| Formula | Symmetry | Functional | Remark | Formation energy [eV/atom] |
|---|---|---|---|---|
| NbSnBaKO6 | F-43m, cubic | rSCAN | doubtful: it includes the strain energy of another functional's geometry | -2.6 |
| Cs3Na3O2Br2 | Fmmm | SevenNet-0+D3(BJ) (machine-learned potential) | - | -1.5 |
| TaBiCs4F12 | P-3m1, trigonal | PW91 | - | -3.1 |
| Cd8SSe4Te3 | P3m1, trigonal | PET-OMat-S (machine-learned potential) | - | -0.5 |
| Al2GaCu2 | P3m1, trigonal | MACE-MPA-0 (machine-learned potential) | - | -0.1 |
| Ga6AsSb5 | Cm, monoclinic | r2SCAN+SOC | doubtful: it includes the strain energy of another functional's geometry | -0.2 |
| ReTiGe | P-62m, hexagonal | DFT-r2SCAN | - | -0.5 |
| alpha-Sn2P2O7 | P2_1/c, monoclinic | DFT-PBE | - | -1.8 |
| ReMo3S8 | Imm2, orthorhombic | vdW-DF | - | -0.9 |
| A15 SnTa3 | - | DFT-r2SCAN | doubtful: it includes the strain energy of another functional's geometry | -0.1 |
| HgZn2S3 | P3m1, trigonal | DFT-PBEsol | - | -0.6 |
| Ga2In2SeTe3 | Fmm2, orthorhombic | DFT-PBEsol | - | -0.3 |
| Ti3NbSi4 | Pmmm, orthorhombic | optB88-vdW | doubtful: it includes the strain energy of another functional's geometry | -0.4 |
| ZrZnCe2O6 | Fm-3m, cubic | DFT-r2SCAN | doubtful: it includes the strain energy of another functional's geometry | -3.0 |
| NaScSn2O6 | I-42m | BLYP | doubtful: it includes the strain energy of another functional's geometry | -1.9 |
| BiGaCr6 | P-6m2, hexagonal | DFT-PBE | - | 0.4 |
| Mg3PbS2Se2 | Cmmm, orthorhombic | PET-OMat-S (machine-learned potential) | - | -1.0 |
| CoY2O4 | I4/mmm, tetragonal | DFT-PBE | - | -2.6 |
| AlGaCu2O4 | P-3m1, trigonal | SevenNet-l3i5+D3(BJ) (machine-learned potential) | - | -1.7 |
| Y3Sb3V2O14 | C2, monoclinic | PBE+U | - | -2.7 |
| Pb3S2Se | Immm, orthorhombic | PET-OMat-S (machine-learned potential) | - | -0.6 |
| GaNaS2 | P-6m2, hexagonal | PBE+D3(BJ) | - | -0.3 |
| Sn8AuAg | C222, orthorhombic | DFT-PBEsol | - | -0.1 |
| Ta6C5 | C2/m, monoclinic | WC | - | -0.8 |
| Co2Ru | P-3m1, trigonal | PET-OMat-S (machine-learned potential) | not the ground state | 0.2 |
| AlIn6P3Sb4 | R3m, rhombohedral | PET-OMat-S (machine-learned potential) | - | -0.1 |
| PbTiSr2O6 | P4/mmm, tetragonal | DFT-PBEsol | doubtful: it includes the strain energy of another functional's geometry | -2.4 |
| AlZr2N3 | I4/mmm, tetragonal | DFT-PBE | - | -1.6 |
| MgGeCSe | R3m, rhombohedral | DFT-PBEsol | - | 0.3 |
| InGaAl2Se6 | Cm | MACE-MPA-0 (machine-learned potential) | - | -0.6 |
| WTa4C5 | R-3m, rhombohedral | PET-MAD-S 1.6 (machine-learned potential) | - | -0.5 |
| CsRbAgAuCl6 | F-43m | MACE-MPA-0 (machine-learned potential) | - | -1.1 |